{"compound": "hcp Ag", "space_group": "P63/mmc", "system": "(0001) surface, 7.1 Å film", "method": "DFT (LDA)", "average DOS within approximately ±0.2 eV of the Fermi level [states/eV per atom]": 0.294}
{"compound": "Li7Mg", "space_group": "P-6m2, No. 187", "method": "DFT-r2SCAN", "average DOS within approximately ±0.4 eV of the Fermi level [states/eV per atom]": 0.417}